DFT results

LaIrIn (#62) was studied in r2SCAN meta-GGA, where its bare conduction-electron plasma energy E$_{p}$ equals 3.47 eV, its smallest principal Drude plasma energy ħω_p equals 2.21 eV, its lowest volume plasmon energy E$_{p}$ equals 12.96 eV, its solar absorptivity of the opaque material equals 44 %, its light transmittance τ$_{v}$ of a 10 nm layer equals 23 % and its width of the photon-energy range with hyperbolic dispersion equals 0.00 eV.